DFT results

We ran Boltzmann equation in PET-MAD, on a structure that the potential relaxed and DFT didn't, with Pt's mass set to 106.4 on CuPtO2 (copper platinum oxide) (Pmna) (temperature: 300, mass of: Pt, mass: 106.4) and found that its share of the lattice thermal conductivity that is tunnelling between modes at 300 K by the Boltzmann equation in a learned potential, with one element's mass changed is 0.65 %, its share of the heat-carrying phonons' scattering that is by four-phonon collisions at 300 K by the Boltzmann equation in a learned potential, with one element's mass changed is 14.7 %, its free path beyond which half of the heat is carried at 300 K by the Boltzmann equation in a learned potential, with one element's mass changed is 85.4 nm, its lattice thermal conductivity along a at 300 K by the Boltzmann equation in a learned potential, with one element's mass changed is 30.47 W/(m K), its lattice thermal conductivity along b at 300 K by the Boltzmann equation in a learned potential, with one element's mass changed is 21.88 W/(m K) and its lattice thermal conductivity along c at 300 K by the Boltzmann equation in a learned potential, with one element's mass changed is 25.84 W/(m K).
We ran Boltzmann equation in PET-MAD, on a structure that the potential relaxed and DFT didn't, with Ir's mass set to 103 on CuIrO2 (copper iridium oxide) (P63/mmc) (temperature: 300, grain: 50, mass of: Ir, mass: 103.0) and found that its share of the lattice thermal conductivity that is tunnelling between modes at 300 K by the Boltzmann equation in a learned potential, with one element's mass changed is 0.66 %, its share of the heat-carrying phonons' scattering that is by four-phonon collisions at 300 K by the Boltzmann equation in a learned potential, with one element's mass changed is 11.2 %, its free path beyond which half of the heat is carried at 300 K by the Boltzmann equation in a learned potential, with one element's mass changed is 40.3 nm, its lattice thermal conductivity along a at 300 K by the Boltzmann equation in a learned potential, with one element's mass changed is 28.69 W/(m K), its lattice thermal conductivity along b at 300 K by the Boltzmann equation in a learned potential, with one element's mass changed is 28.69 W/(m K) and its lattice thermal conductivity along c at 300 K by the Boltzmann equation in a learned potential, with one element's mass changed is 25.25 W/(m K).
We ran Boltzmann equation in PET-OMat, on a structure that the potential relaxed and DFT didn't, with Ca's mass set to 173 on Ca3VO4 (calcium vanadium oxide) (Pm-3m) (temperature: 300, mass of: Ca, mass: 173.0) and found that its share of the lattice thermal conductivity that is tunnelling between modes at 300 K by the Boltzmann equation in a learned potential, with one element's mass changed is 2.24 %, its share of the heat-carrying phonons' scattering that is by four-phonon collisions at 300 K by the Boltzmann equation in a learned potential, with one element's mass changed is 8.0 %, its free path beyond which half of the heat is carried at 300 K by the Boltzmann equation in a learned potential, with one element's mass changed is 199.2 nm, its lattice thermal conductivity along a at 300 K by the Boltzmann equation in a learned potential, with one element's mass changed is 10.18 W/(m K), its lattice thermal conductivity along b at 300 K by the Boltzmann equation in a learned potential, with one element's mass changed is 10.18 W/(m K) and its lattice thermal conductivity along c at 300 K by the Boltzmann equation in a learned potential, with one element's mass changed is 10.18 W/(m K).
We ran Boltzmann equation in PET-MAD, on a structure that the potential relaxed and DFT didn't, with Na's mass set to 107.9 on Na2MoO4 (sodium molybdenum oxide) (Fd-3m) (temperature: 300, mass of: Na, mass: 107.9) and found that its share of the lattice thermal conductivity that is tunnelling between modes at 300 K by the Boltzmann equation in a learned potential, with one element's mass changed is 8.60 %, its share of the heat-carrying phonons' scattering that is by four-phonon collisions at 300 K by the Boltzmann equation in a learned potential, with one element's mass changed is 18.8 %, its free path beyond which half of the heat is carried at 300 K by the Boltzmann equation in a learned potential, with one element's mass changed is 13.5 nm, its lattice thermal conductivity along a at 300 K by the Boltzmann equation in a learned potential, with one element's mass changed is 2.51 W/(m K), its lattice thermal conductivity along b at 300 K by the Boltzmann equation in a learned potential, with one element's mass changed is 2.51 W/(m K) and its lattice thermal conductivity along c at 300 K by the Boltzmann equation in a learned potential, with one element's mass changed is 2.51 W/(m K).
We ran Boltzmann equation in PET-MAD, on a structure that the potential relaxed and DFT didn't, with Zn's mass set to 24.3 on MgZnSe2 (magnesium zinc selenide) (I-42d) (temperature: 300, mass of: Zn, mass: 24.3) and found that its share of the lattice thermal conductivity that is tunnelling between modes at 300 K by the Boltzmann equation in a learned potential, with one element's mass changed is 1.29 %, its share of the heat-carrying phonons' scattering that is by four-phonon collisions at 300 K by the Boltzmann equation in a learned potential, with one element's mass changed is 13.8 %, its free path beyond which half of the heat is carried at 300 K by the Boltzmann equation in a learned potential, with one element's mass changed is 148.4 nm, its lattice thermal conductivity along a at 300 K by the Boltzmann equation in a learned potential, with one element's mass changed is 22.44 W/(m K), its lattice thermal conductivity along b at 300 K by the Boltzmann equation in a learned potential, with one element's mass changed is 22.44 W/(m K) and its lattice thermal conductivity along c at 300 K by the Boltzmann equation in a learned potential, with one element's mass changed is 21.52 W/(m K).
We ran Boltzmann equation in PET-MAD, on a structure that the potential relaxed and DFT didn't, with Sn's mass set to 178.5 on HfSnO4 (hafnium tin oxide) (Cmmm) (temperature: 300, grain: 20, mass of: Sn, mass: 178.5) and found that its share of the lattice thermal conductivity that is tunnelling between modes at 300 K by the Boltzmann equation in a learned potential, with one element's mass changed is 0.65 %, its share of the heat-carrying phonons' scattering that is by four-phonon collisions at 300 K by the Boltzmann equation in a learned potential, with one element's mass changed is 3.6 %, its free path beyond which half of the heat is carried at 300 K by the Boltzmann equation in a learned potential, with one element's mass changed is 67.3 nm, its lattice thermal conductivity along a at 300 K by the Boltzmann equation in a learned potential, with one element's mass changed is 26.67 W/(m K), its lattice thermal conductivity along b at 300 K by the Boltzmann equation in a learned potential, with one element's mass changed is 27.13 W/(m K) and its lattice thermal conductivity along c at 300 K by the Boltzmann equation in a learned potential, with one element's mass changed is 43.72 W/(m K).
When Be4SiAs2Se3 (I-4m2) (temperature: 300, mass of: Be, mass: 28.0) is calculated with Boltzmann equation in PET-MAD, on a structure that the potential relaxed and DFT didn't, with Be's mass set to 28, the share of the lattice thermal conductivity that is tunnelling between modes at 300 K by the Boltzmann equation in a learned potential, with one element's mass changed is 0.44 %, the share of the heat-carrying phonons' scattering that is by four-phonon collisions at 300 K by the Boltzmann equation in a learned potential, with one element's mass changed is 6.9 %, the free path beyond which half of the heat is carried at 300 K by the Boltzmann equation in a learned potential, with one element's mass changed is 155.8 nm, the lattice thermal conductivity along a at 300 K by the Boltzmann equation in a learned potential, with one element's mass changed is 54.11 W/(m K), the lattice thermal conductivity along b at 300 K by the Boltzmann equation in a learned potential, with one element's mass changed is 54.11 W/(m K) and the lattice thermal conductivity along c at 300 K by the Boltzmann equation in a learned potential, with one element's mass changed is 33.55 W/(m K).
When LiHg2InTe4 (I-4) (temperature: 300, mass of: Hg, mass: 134.0) is calculated with Boltzmann equation in PET-MAD, on a structure that the potential relaxed and DFT didn't, with Hg's mass set to 134, the share of the lattice thermal conductivity that is tunnelling between modes at 300 K by the Boltzmann equation in a learned potential, with one element's mass changed is 5.15 %, the share of the heat-carrying phonons' scattering that is by four-phonon collisions at 300 K by the Boltzmann equation in a learned potential, with one element's mass changed is 25.6 %, the free path beyond which half of the heat is carried at 300 K by the Boltzmann equation in a learned potential, with one element's mass changed is 83.9 nm, the lattice thermal conductivity along a at 300 K by the Boltzmann equation in a learned potential, with one element's mass changed is 1.35 W/(m K), the lattice thermal conductivity along b at 300 K by the Boltzmann equation in a learned potential, with one element's mass changed is 1.35 W/(m K) and the lattice thermal conductivity along c at 300 K by the Boltzmann equation in a learned potential, with one element's mass changed is 1.26 W/(m K).
When Li2MoO4 (lithium molybdenum oxide) (R-3) (temperature: 300, mass of: Li, mass: 63.5) is calculated with Boltzmann equation in PET-MAD, on a structure that the potential relaxed and DFT didn't, with Li's mass set to 63.5, the share of the lattice thermal conductivity that is tunnelling between modes at 300 K by the Boltzmann equation in a learned potential, with one element's mass changed is 18.00 %, the share of the heat-carrying phonons' scattering that is by four-phonon collisions at 300 K by the Boltzmann equation in a learned potential, with one element's mass changed is 16.0 %, the free path beyond which half of the heat is carried at 300 K by the Boltzmann equation in a learned potential, with one element's mass changed is 26.2 nm, the lattice thermal conductivity along a at 300 K by the Boltzmann equation in a learned potential, with one element's mass changed is 1.95 W/(m K), the lattice thermal conductivity along b at 300 K by the Boltzmann equation in a learned potential, with one element's mass changed is 1.95 W/(m K) and the lattice thermal conductivity along c at 300 K by the Boltzmann equation in a learned potential, with one element's mass changed is 2.91 W/(m K).
When CuAlO2 (copper aluminum oxide) (R-3m) (temperature: 300, mass of: Cu, mass: 16.0) is calculated with Boltzmann equation in PET-MAD, on a structure that the potential relaxed and DFT didn't, with Cu's mass set to 16, the share of the lattice thermal conductivity that is tunnelling between modes at 300 K by the Boltzmann equation in a learned potential, with one element's mass changed is 0.30 %, the share of the heat-carrying phonons' scattering that is by four-phonon collisions at 300 K by the Boltzmann equation in a learned potential, with one element's mass changed is 8.6 %, the free path beyond which half of the heat is carried at 300 K by the Boltzmann equation in a learned potential, with one element's mass changed is 60.6 nm, the lattice thermal conductivity along a at 300 K by the Boltzmann equation in a learned potential, with one element's mass changed is 54.52 W/(m K), the lattice thermal conductivity along b at 300 K by the Boltzmann equation in a learned potential, with one element's mass changed is 54.52 W/(m K) and the lattice thermal conductivity along c at 300 K by the Boltzmann equation in a learned potential, with one element's mass changed is 75.61 W/(m K).